| compound | symmetry | system | functional | result |
|---|---|---|---|---|
| La2CuS4 | P2_1/c | - | r2SCAN | me* along b 1.9 m0; effective electron mass at 19° to the a direction 2.8 m0; effective electron mass at 19° to the ab-plane normal 9.2 m0 |
| Zr3CBiN | P-3m1 | - | r2SCAN | Bi 6p electron count per atom (filled states) 3.3; bismuth 6p band centre (filled states only, Fermi level at zero) -3.69 eV; N 2p electron count per atom (filled states) 4.1; nitrogen 2p band centre (filled states only, Fermi level at zero) -5.27 eV |
| LuIr3B2 | P6/mmm | - | r2SCAN | D(EF) with spin-orbit interaction 0.30 per eV per atom; E_coh with spin-orbit coupling 6.67 eV/atom |
| γ''-NbNi3 | I4/mmm | - | r2SCAN | lightness in the CIE L*a*b* color space 82; redness (a*) -1; color parameter b* -2; chroma in the CIE L*a*b* colour space 2 |
| Mg4Rh7Sb6 | Im-3m | - | r2SCAN | small-sphere absorption in water over the 400–700 nm range 15 μm²/μm³; small-sphere absorption in water over the 700–1350 nm range 4.2 μm²/μm³ |
| ZnInGaTe4 | I-4 | - | r2SCAN+rVV10 | shear modulus 19.9 GPa; Young's modulus E 50.1 GPa; Poisson's ratio 0.26; crystallographic density Dx 5.70 g/cc; hydrostatic bulk modulus 34.9 GPa; universal elastic anisotropy (AU) 0.86 |
| K3Ce2VSe6 | C2/m | - | HSE06 | calculated min. direct gap 1.86 eV |
| LiSrGa | I4/mmm | - | r2SCAN | bare Drude plasma energy 3.10 eV; lowest unscreened intraband plasma energy over electric-field directions 1.42 eV; lowest plasmon frequency 10.57 eV; plasmonic quality factor −ε1/ε2 at 633 nm 0.24; solar absorptance at zero transmittance 47 %; visible light transmittance of a 10 nm film 28 % |
| CaHPO3·H2O | P2_1/c | - | r2SCAN+rVV10 | avg. Bader vol. (Ca) 11.8 Å³; avg. Bader vol. (H) 4.3 Å³; avg. Bader vol. (P) 3.6 Å³; avg. Bader vol. (O) 16.2 Å³ |
| Ca5GaAl2 | I4/mcm | - | r2SCAN | mean net atomic charge of Ca from Bader analysis 1.27 e; mean net atomic charge of Ga from Bader analysis -2.68 e; mean net atomic charge of Al from Bader analysis -1.84 e |
| K2TiBr2Cl4 | I4/mmm | - | r2SCAN+rVV10 | first-neighbor distance r(Ti–Cl) 2.33 Å; first-neighbor distance r(Ti–Br) 2.53 Å; first-neighbor distance r(K–Br) 3.46 Å |
| RbLiBi2Se4 | Cmcm | - | r2SCAN+rVV10 | Rb 4p electron count per atom (filled states) 6.0; normalized first moment of the occupied Rb 4p projected density of states about the VBM -10.41 eV; Bi 6s electron count per atom (filled states) 2.0; normalized first moment of the occupied Bi 6s projected density of states about the VBM -10.19 eV; Bi 6p electron count per atom (filled states) 2.3; Se 4p electron count per atom (filled states) 4.8 |
| Sr3CeTh2N6 | C2/m | - | r2SCAN | E(VB) − E(VB−1) 0.01 eV |
| SrMg2ZnGa | I4mm | - | r2SCAN | optical reflectivity R at 450 nm 56 %; optical reflectivity R at 550 nm 67 %; optical reflectivity R at 633 nm 69 %; optical reflectivity R at 650 nm 70 % |
| Ca2Au3AlGe4 | P-4m2 | - | r2SCAN | Re(ε) at 633 nm 4.2; ε″(633 nm) 20 |
| TiICl3 | P21/m | - | r2SCAN+rVV10 shifted to the HSE06 gap | index of refraction at 589 nm along a principal axis tilted 32° from a 1.95; refractive index for 589 nm light polarised parallel to the b-axis 1.98; index of refraction at 589 nm for light polarized 32° from the c-axis 2.29 |
| Gd3NbO7 | Pc | 155Gd Mössbauer effect | r2SCAN | mean IS (vs. SmPd3 source) 0.50 mm/s |
| CsCr5Se8 | C2/m | - | r2SCAN + SOC | magnetocrystalline anisotropy constant 0.043 MJ/m³; magnetocrystalline anisotropy energy 0.017 meV per magnetic atom; spin-only magnetisation 0.56 T |
| Rb3AuSe2 | R-3c | - | r2SCAN+rVV10 | m*_DOS (electrons) 0.48 m0; NC (300 K) 8.3e+18 per cm³; energy distance from the lowest conduction band to the next 0.94 eV; hole effective mass 9.3 m0; density-of-states mass md* for holes 13 m0; effective density of states in the valence band at 300 K 1.1e+21 per cm³ |
| SrRhPtSn2 | P4/nmm | - | r2SCAN | avg. Bader vol. (Sr) 18.9 Å³; avg. Bader vol. (Rh) 22.8 Å³; avg. Bader vol. (Pt) 28.2 Å³; avg. Bader vol. (Sn) 21.5 Å³ |
| BiTiS2 | P3m1 | - | r2SCAN+rVV10 | mean net atomic charge of Bi from Bader analysis 0.44 e; mean net atomic charge of Ti from Bader analysis 1.75 e; mean net atomic charge of S from Bader analysis -1.09 e |
| NaTlPuBr6 | P-31c | - | HSE06 | calculated min. direct gap 1.35 eV |
| Li3IBr2 | Imm2 | - | r2SCAN+rVV10 | hull distance 17 meV per atom; E_coh 3.14 eV/atom; crystallographic density Dx 3.17 g/cc; ΔEf with SOC -1.588 eV/atom |
| CsMn5S8 | P1 | - | r2SCAN | average volume per atom 20.5 A^3/atom |